Computed values

According to r2SCAN+U, hexagonal FeInO3 (P63/mmc) has a vibrational contribution to the free energy at 50 K of 64 meV/atom, a vibrational contribution to the free energy at 100 K of 63 meV/atom, a vibrational contribution to the free energy at 200 K of 55 meV/atom, a vibrational contribution to the free energy at 298 K of 39 meV/atom, a vibrational contribution to the free energy at 600 K of -46 meV/atom and a vibrational contribution to the free energy at 1000 K of -215 meV/atom.

According to r2SCAN+rVV10, Rb6OTe2 (P-3m1, trigonal) has a vibrational contribution to the free energy at 50 K of 15 meV/atom, a vibrational contribution to the free energy at 100 K of 5 meV/atom, a vibrational contribution to the free energy at 200 K of -30 meV/atom, a vibrational contribution to the free energy at 298 K of -76 meV/atom, a vibrational contribution to the free energy at 600 K of -263 meV/atom and a vibrational contribution to the free energy at 1000 K of -571 meV/atom.